Calculated properties

Calculations on a C dangling bond (backed by three Si, a C adatom over a second-layer C) with added H near the interface of SiO2 on the polar faces of 4H-SiC (a-SiO₂, 0.4 Å from interface 1 with the Si-terminated (0001) face of 4H-SiC) with TASK (remark: one site in one model; a metastable level in HSE06; a lower structure may be missing; the defect moves or rebonds away from this site; the same calculation in HSE06 missed its lab check) yield a Fermi level above the 4H-SiC VBM at which charge states +2 and +1 have equal formation energy of 0.67 eV.